Computed values

* reactant complex of the gas-phase abstraction Ru(CH2CHCHCH2)(PhEt) + O → Ru(cyclo[C(CHCH3)CHCHCHCHCH])(CH2CHCHCH2) + OH, triplet; PhEt: ethylbenzene: ωB97X-D3(BJ) entropy relative to the separated reactants at 298 K and 1 bar -94.6 J/(mol K), additional inter-reactant Ru–O bond distance 1.72 angstrom, MBO of the extra Ru–O bond between the two reactants 1.63, overall charge on the first reactant's atoms by Hirshfeld (stockholder) partitioning 0.41 e, integrated spin density on the atoms of reactant 1 1.50
* gas-phase dissociative ionization e⁻ + AlMe(NMe2)2 → AlMe(NMe2) + NMe2⁺ (rearranged) + 2 e⁻: CCSD(T)//ωB97X-D3(BJ) (remark: not checked against measurements) 0 K thermochemical limit for the reaction 9.72 eV
* reaction Ta(NH2)(Cp)* + H* → Ta(NH2)* + CpH* on N-terminated ε-TaN(10-11): RPBE//rev-vdW-DF2 (remark: the surface itself rearranges; a much lower path may exist; the path's real top is probably higher; only an estimate, as no saddle converged) activation energy relative to the separately adsorbed reactants 2.90 eV
* clean Pt(111), N atom (bonded to 3 Pt of the surface) of adsorbed atomic N, 0.94 nm⁻² coverage: r2SCAN ΔSCF on r2SCAN+rVV10 geometries BE(N 1s) relative to the Fermi edge with single-line experimental calibration 397.41 eV
* the gas-phase ligand exchange TaH3Cp2 + AlCl3 → TaH3CpCl + AlCpCl2: PBE0-D3(BJ)//ωB97X-D3(BJ) (remark: not checked against measurements) molar reaction enthalpy Δ$_r$H at T = 298 K 115.7 kJ/mol
* the gas-phase silylation WOCl4 + Si2Cl6 → WO(SiCl3)Cl3 + SiCl4: transition-state theory with Eckart tunneling on ωB97M-V//ωB97X-D3(BJ) (remark: not checked against measurements) log₁₀ reaction probability per collision (100 °C, high-pressure limit) -34.1, log₁₀ reaction probability per collision (200 °C, high-pressure limit) -28.2, log₁₀ reaction probability per collision (300 °C, high-pressure limit) -24.4, log₁₀ reaction probability per collision (400 °C, high-pressure limit) -21.7
* polar o-HfO$_2$ with 3.12% of the cations replaced by Sr and 1.56% of the O sites left vacant as compensation, (001) film, +2% biaxial strain, Hf$_{31}$SrO$_{63}$ SQS cell, homogeneous polarization switching with polar and spacer layers interchanged: HSE06 on r2SCAN+rVV10 geometries theoretical band-gap energy (at the transition state) 5.4 eV
* (01$\bar{1}$2) GaF$_3$ with one additional GaF$_3$ unit, ligand transfer F* + Hhfac → hfac* + HF, which hands hfac to the added Ga atom (originally bonded to 6 F), periodic surface cell, 2.01 nm² in area: HSE06-D3(BJ)//r2SCAN+rVV10 (remark: not checked against measurements; a surface atom is also pulled from its site) reaction energy from the separated reactants to the separated products -0.30 eV, energy of the adsorbed product state with respect to the separated reactants -0.76 eV, reaction energy of the product desorption step 0.45 eV